r²SCAN+U predicts that O₁₂Pu₃TeTl₂ (No. 2) has a nearest-neighbour Pu–O distance of 1.84 Å, a nearest-neighbour Te–O distance of 1.91 Å and a nearest-neighbour Tl–O distance of 2.66 Å.
r2SCAN predicts that YAgAl3 (I4mm) has a nearest-neighbour Ag–Al distance of 2.47 Å and a nearest-neighbour Y–Al distance of 3.12 Å.
r²SCAN+rVV10 gives Br₂CLu₂ (No. 164) a nearest-neighbour Lu–C distance of 2.46 Å and a nearest-neighbour Lu–Br distance of 2.83 Å.
r2SCAN predicts that YPdIn2 (I4mm) has a nearest-neighbour Pd–In distance of 2.74 Å and a nearest-neighbour Y–Pd distance of 2.98 Å.
r²SCAN+rVV10 gives AcPaPb₂Se₆ (No. 146) a nearest-neighbour Pa–Se distance of 2.76 Å, a nearest-neighbour Pb–Se distance of 2.99 Å and a nearest-neighbour Ac–Se distance of 3.05 Å.
r2SCAN gives Li2MgGeS4 (Pmn21) a nearest-neighbour Ge–S distance of 2.22 Å, a nearest-neighbour Li–S distance of 2.39 Å and a nearest-neighbour Mg–S distance of 2.44 Å.
r²SCAN+rVV10 predicts that Cl₄InPu (No. 15) has a nearest-neighbour Pu–Cl distance of 2.67 Å and a nearest-neighbour In–Cl distance of 2.96 Å.
r2SCAN predicts that Au₂GaMg₃Y₃ (No. 189) has a nearest-neighbour Mg–Ga distance of 2.77 Å, a nearest-neighbour Mg–Au distance of 2.92 Å and a nearest-neighbour Y–Au distance of 3.07 Å.
r2SCAN predicts that Ni₂ScSi₂ (No. 139) has a nearest-neighbour Ni–Si distance of 2.26 Å and a nearest-neighbour Sc–Si distance of 2.92 Å.
r2SCAN predicts that Fe₂GaInRh₄ (No. 123) has a nearest-neighbour Fe–Rh distance of 2.59 Å, a nearest-neighbour Rh–Ga distance of 2.59 Å and a nearest-neighbour Rh–In distance of 2.70 Å.
r2SCAN predicts that Pd₂PtV₂ (No. 65) has a nearest-neighbour V–Pd distance of 2.66 Å and a shortest Pt–Pt bond length of 2.72 Å.
r2SCAN predicts that Ce₃N₂Sb₂ (No. 12) has a nearest-neighbour Ce–N distance of 2.27 Å and a nearest-neighbour Ce–Sb distance of 3.10 Å.
r2SCAN predicts that CaIr₄Mg (No. 216) has a shortest Ir–Ir bond length of 2.62 Å, a nearest-neighbour Ca–Ir distance of 3.08 Å and a nearest-neighbour Mg–Ir distance of 3.08 Å.
r2SCAN predicts that L21 Co₂CrSi has a nearest-neighbour Co–Cr distance of 2.42 Å and a nearest-neighbour Co–Si distance of 2.42 Å.
r2SCAN gives Hf₂RuZn (No. 123) a nearest-neighbour Hf–Ru distance of 2.82 Å and a nearest-neighbour Hf–Zn distance of 2.82 Å.
r2SCAN predicts that In2Ga3Sn2 (P-1) has a shortest Ga–Ga bond length of 2.66 Å, a nearest-neighbour Ga–Sn distance of 2.76 Å and a nearest-neighbour In–Ga distance of 2.82 Å.
r²SCAN+rVV10 predicts that Br₆CsRb₃Tl₂ (No. 12) has a nearest-neighbour Tl–Br distance of 3.32 Å, a nearest-neighbour Rb–Br distance of 3.33 Å and a nearest-neighbour Cs–Br distance of 3.50 Å.
r²SCAN+rVV10 predicts that Au2InAlSe4 (I-4) has a nearest-neighbour Al–Se distance of 2.40 Å, a nearest-neighbour Au–Se distance of 2.59 Å and a nearest-neighbour In–Se distance of 2.61 Å.
r2SCAN gives AsCoV (No. 62) a nearest-neighbour Co–As distance of 2.30 Å and a nearest-neighbour V–As distance of 2.53 Å.
r2SCAN gives FePt₂ (No. 63) a nearest-neighbour Fe–Pt distance of 2.66 Å and a shortest Pt–Pt bond length of 2.68 Å.
r²SCAN+rVV10 predicts that BaCa₃Pt (No. 31) has a nearest-neighbour Ca–Pt distance of 2.76 Å and a nearest-neighbour Ba–Pt distance of 3.01 Å.
r2SCAN gives Br₂F₄K₂Se (No. 139) a nearest-neighbour Se–F distance of 1.93 Å, a nearest-neighbour Se–Br distance of 2.60 Å and a nearest-neighbour K–F distance of 3.25 Å.
r2SCAN gives Ba₆Ca₅ (No. 71) a nearest-neighbour Ba–Ca distance of 3.93 Å and a shortest Ca–Ca bond length of 3.94 Å.
r2SCAN predicts that CaLa₃Sn₂ (No. 72) has a nearest-neighbour Ca–Sn distance of 3.34 Å, a nearest-neighbour La–Sn distance of 3.34 Å and a shortest La–La bond length of 3.36 Å.
r2SCAN gives Sr2MnPd4Ge3 (P-4m2) a nearest-neighbour Pd–Ge distance of 2.52 Å, a nearest-neighbour Mn–Pd distance of 2.59 Å and a nearest-neighbour Sr–Pd distance of 3.33 Å.
r2SCAN gives NaTlCO3 (C2/m) a nearest-neighbour C–O distance of 1.29 Å, a nearest-neighbour Na–O distance of 2.33 Å and a nearest-neighbour Tl–O distance of 2.61 Å.
r²SCAN+rVV10 predicts that Ag₄Bi₃GeTe₈ (No. 166) has a nearest-neighbour Ag–Te distance of 2.96 Å, a nearest-neighbour Ge–Te distance of 3.03 Å and a nearest-neighbour Bi–Te distance of 3.12 Å.
r²SCAN+rVV10 predicts that DyHI2 (R3m) has a nearest-neighbour Dy–H distance of 2.29 Å and a nearest-neighbour Dy–I distance of 3.11 Å.
r2SCAN predicts that YFeSi3 (Cmmm) has a nearest-neighbour Fe–Si distance of 2.25 Å and a nearest-neighbour Y–Si distance of 2.99 Å.
r2SCAN predicts that In₃Ir₂SnSr₂ (No. 8) has a nearest-neighbour Ir–Sn distance of 2.73 Å, a nearest-neighbour Ir–In distance of 2.76 Å and a nearest-neighbour Sr–Ir distance of 3.08 Å.
r²SCAN+rVV10 gives Cs4NpO5 (I4) a nearest-neighbour Np–O distance of 1.99 Å and a nearest-neighbour Cs–O distance of 2.92 Å.
r2SCAN predicts that Zr6ZnGa2 (P-62m) has a nearest-neighbour Zr–Zn distance of 2.73 Å and a nearest-neighbour Zr–Ga distance of 2.83 Å.